When a Ga atom (bonded to 4 O; 3.50 Å from the defect) at an O vacancy holding one H (charge -1; as H on metal; the missing O was bonded to 1 In, 2 Ga and 1 Zn; nearest metals Ga at 1.8 Å, Ga at 2.1 Å, In at 2.3 Å, Zn at 2.4 Å and In at 3.7 Å) in amorphous InGaZnO4 is calculated with r2SCAN (remark: not checked against measurements; a learned potential made the glass; metals trap two of the electrons, and in HSE06 such forms are almost never as stable as charge +1; without the cell's charged background, about 0.2 eV higher per unit of positive charge; with the core hole its sign may differ), the initial-state Ga 1s binding-energy shift (relative to its element's mean in the defect-free film) is 0.29 eV and the initial-state Ga 1s binding-energy shift (relative to the same atom without the defect) is 0.70 eV.

We ran r2SCAN on a Ga atom (bonded to 5 O; 3.67 Å from the defect) at an O vacancy (charge 0; the missing O was bonded to 2 Ga; nearest metals Ga at 1.3 Å, Ga at 1.6 Å, Ga at 3.0 Å, Ga at 3.5 Å and Ga at 3.7 Å) in amorphous Ga2O3 (remark: not checked against measurements; a learned potential made the glass; includes a lasting rearrangement of the glass; with the core hole its sign may differ) and found that its initial-state Ga 1s binding-energy shift (relative to its element's mean in the defect-free film) is -0.22 eV and its initial-state Ga 1s binding-energy shift (relative to the same atom without the defect) is 0.02 eV.

We ran r2SCAN on a Ga atom (bonded to 4 O; 3.18 Å from the defect) at interstitial H (charge -1; as H on metal; nearest metals Ga at 1.6 Å, Ga at 2.0 Å, Ga at 2.4 Å, In at 3.1 Å and Ga at 3.2 Å) in amorphous In-Ga oxide (In:Ga = 1:5) (remark: not checked against measurements; a learned potential made the glass; usually not the lowest form at this charge; without the cell's charged background, about 0.2 eV higher per unit of positive charge; with the core hole its sign may differ) and found that its initial-state Ga 1s binding-energy shift (relative to its element's mean in the defect-free film) is -0.05 eV and its initial-state Ga 1s binding-energy shift (relative to the same atom without the defect) is 0.02 eV.